Ag3BiSe4 (Pmm2, orthorhombic) was studied in GGA-PBEsol, where its calculated band gap Eg equals 0.00 eV.

NiAu2 (Cmcm) was studied in EAM (force field), where its aggregate shear-wave velocity VS equals 1.480 km s⁻¹ and its θD from elastic constants equals 201.4 K.

Within r²SCAN+D3(BJ), La2AsN (P4/mmm) (+2.4% uniaxial strain along [110]) is found to have a ΔE vs. the undeformed cell of 6.944 meV/atom and a σ_uniaxial (tensile > 0) of 3.706 GPa.

LaInSe3 (R3m, rhombohedral) was studied in r²SCAN+rVV10, where its mh* (harmonic average over directions) equals 0.948 m0.

CFN (Imm2, orthorhombic) (pressurized to 3 GPa) was studied in rVV10, where its mean atomic volume equals 12.9 Å3/atom.

ordered CdS0.2Se0.2Te0.6 (R3m, rhombohedral) (+1.5% (0001) biaxial strain) was studied in HSE, where its lattice parameter a equals 4.552 Å, its lattice parameter c equals 54.39 Å, its density ρ equals 5.390 g cm⁻³, its average nearest-neighbour interatomic distance equals 2.721 Å, its shortest Te nearest-neighbour distance equals 2.813 Å and its maximum first-shell bond length around tellurium equals 2.838 Å.

Within SevenNet-l3i5 (machine-learned potential), Zr6O3N (R32, rhombohedral) (R32 ordered phase, 50% dissimilar pairs) is found to have a Voigt–Reuss–Hill shear modulus of 63.36 GPa, a VRH Young's modulus of 172.5 GPa, a highest zone-center phonon frequency of the computed cell of 493.9 cm⁻¹, a ΔE relative to the R3 configuration of 13.30 meV/atom, a Poisson's ratio from the Hill-averaged bulk and shear moduli of 0.361 and a vL (polycrystal) of 6.465 km s⁻¹.

Within GGA-PBEsol, Mg2CuAlSe4 (I-42m) is found to have a frequency of the lowest Γ-point optical mode (negative values denote imaginary frequencies) of 60.35 cm⁻¹, an average ε∞ of 6.272 and a long-wavelength index of refraction (isotropic average) of 2.505.

Hf2STe3 (C2/m) (+3% biaxial strain in the (100) plane) was studied in r²SCAN+D3(BJ), where its calculated lowest direct band-gap energy E_dir equals 0.408 eV.

Within rVV10, C6H4ClNO2 (P1, triclinic) (remark: without LO-TO splitting) is found to have a top zone-centre optical mode of 3136 cm⁻¹.

NbMo4Co (F-43m) was studied in HSE (remark: not the ground state; doubtful), where its mean atomic volume equals 16.4 Å3/atom.

Sc3PtGaAl2SnGe (Ima2, orthorhombic) was studied in r²SCAN, where its calculated band gap Eg equals 0.00 eV.

Within MACE-MPA-0 (machine-learned potential), ordered ZrSnS3.5Se0.5 (Cm, monoclinic) is found to have a formation enthalpy of -0.90 eV per atom.

Within HSE06@PBE, CaGa2Te4 (Cccm) is found to have a calculated band gap Eg of 0.94 eV.

TaCoNi2Al4 (P4/mmm, tetragonal) was studied in WC, where its density of states within about 0.2 eV of the Fermi energy equals 0.438 states/eV per atom, its spin polarization near EF equals 0.85 % and its max. atomic spin moment ms equals 0.715 Bohr magnetons.

GeSn8C3 (P3m1, trigonal) was studied in GGA-PBEsol, where its density of states within about 0.4 eV of the Fermi energy equals 0.394 states/eV per atom.

MnFe2PtNi4 (P4/mmm, tetragonal) was studied in r²SCAN, where its mean atomic volume equals 12.0 Å3/atom.

Within r²SCAN, Nb2TaVSn4Sb4 (I4mm, tetragonal) is found to have a formation enthalpy of -0.04 eV per atom.

Within r²SCAN, Ta4V6PbSi (P-3m1) is found to have a formation enthalpy of -0.11 eV per atom.

Within r²SCAN, MgPtPd2 (P4/mmm) is found to have a density of states within about 0.2 eV of the Fermi energy of 0.929 states/eV per atom, an average Fermi velocity of 3.880 10⁵ m/s, a Voigt–Reuss–Hill shear modulus of 53.83 GPa, a VRH Young's modulus of 145.4 GPa, a second-order elastic constant C11 of 203.6 GPa and a second-order elastic constant C12 of 133.4 GPa.

Sc3CoGa3Ge2 (P-62m, hexagonal) was studied in WC, where its density of states within about 0.2 eV of the Fermi energy equals 0.317 states/eV per atom.

Within LAK, Ba2FeNbO6 (Fm-3m, cubic) (remark: doubtful: it includes the strain energy of another functional's geometry) is found to have a relative energy E_rel (reference: P4/mmm structure) of -38.55 meV/atom.

Within rSCAN, KHgN3O6 (R3, rhombohedral) is found to have an electron effective mass of 0.52 m0.

UPd5Al2 (I4/mmm, tetragonal) (+2.25% equibiaxial strain in (110), other strain components zero) was studied in r²SCAN, where its density of states within about 0.2 eV of the Fermi energy equals 0.700 states/eV per atom, its spin polarization near EF equals 68.95 % and its max. atomic spin moment ms equals 2.382 Bohr magnetons.